yttrium orthoaluminate perovskite
functional: r2SCAN
thermal pressure at 300 K (a): 3.2 MPa/K
thermal pressure at 300 K (b): 4.7 MPa/K
thermal pressure at 300 K (c): 5.0 MPa/K

Ba3W2O9 (R-3c)
functional: r2SCAN
thermal pressure at 300 K (a): 3.9 MPa/K
thermal pressure at 300 K (b): 3.9 MPa/K
thermal pressure at 300 K (c): 4.2 MPa/K

Zr2Co2In (P4/mbm)
functional: r2SCAN
thermal pressure at 300 K (a): 3.4 MPa/K
thermal pressure at 300 K (b): 3.4 MPa/K
thermal pressure at 300 K (c): 3.4 MPa/K

Ba2PrSbO6 (R-3)
functional: r2SCAN
thermal pressure at 300 K (a): 2.5 MPa/K
thermal pressure at 300 K (b): 2.5 MPa/K
thermal pressure at 300 K (c): 4.3 MPa/K

rhombohedral tricalcium silicate
functional: r2SCAN
thermal pressure at 300 K (a): 2.9 MPa/K
thermal pressure at 300 K (b): 2.9 MPa/K
thermal pressure at 300 K (c): 2.7 MPa/K

Sr3Fe3NbSi2O14 (P321)
functional: r2SCAN+U
thermal pressure at 300 K (a): 1.6 MPa/K
thermal pressure at 300 K (b): 1.6 MPa/K
thermal pressure at 300 K (c): 2.1 MPa/K

RuO2 (P42/mnm)
functional: r2SCAN
thermal pressure at 300 K (a): 3.8 MPa/K
thermal pressure at 300 K (b): 3.8 MPa/K
thermal pressure at 300 K (c): 2.0 MPa/K

Ba2Zr7O16 (R-3)
functional: r2SCAN
thermal pressure at 300 K (a): 4.0 MPa/K
thermal pressure at 300 K (b): 4.0 MPa/K
thermal pressure at 300 K (c): 4.2 MPa/K

Ti5Ge3 (P6_3/mcm)
functional: r2SCAN
thermal pressure at 300 K (a): 2.9 MPa/K
thermal pressure at 300 K (b): 2.9 MPa/K
thermal pressure at 300 K (c): 4.4 MPa/K

Nb5Ge3 (I4/mcm)
functional: r2SCAN
thermal pressure at 300 K (a): 4.1 MPa/K
thermal pressure at 300 K (b): 4.1 MPa/K
thermal pressure at 300 K (c): 4.5 MPa/K

α-niobium dioxide
functional: r2SCAN
thermal pressure at 300 K (a): 1.3 MPa/K
thermal pressure at 300 K (b): 1.3 MPa/K
thermal pressure at 300 K (c): 1.9 MPa/K

FeTa2O6 (P42/mnm)
functional: r2SCAN+U
thermal pressure at 300 K (a): 2.8 MPa/K
thermal pressure at 300 K (b): 2.8 MPa/K
thermal pressure at 300 K (c): 3.7 MPa/K

α-tellurium dioxide
functional: r2SCAN
thermal pressure at 300 K (a): 2.0 MPa/K
thermal pressure at 300 K (b): 2.0 MPa/K
thermal pressure at 300 K (c): 1.3 MPa/K

Fe5B3 (I4/mcm)
functional: r2SCAN
thermal pressure at 300 K (a): 4.7 MPa/K
thermal pressure at 300 K (b): 4.7 MPa/K
thermal pressure at 300 K (c): 5.3 MPa/K

zinc diselenite (ZnSe2O5) (Pbcn)
functional: r2SCAN
thermal pressure at 300 K (a): 1.9 MPa/K
thermal pressure at 300 K (b): 2.1 MPa/K
thermal pressure at 300 K (c): 2.2 MPa/K

rhombohedral graphite (carbon)
functional: r2SCAN+rVV10
thermal pressure at 300 K (a): -1.7 MPa/K
thermal pressure at 300 K (b): -1.7 MPa/K
thermal pressure at 300 K (c): 0.98 MPa/K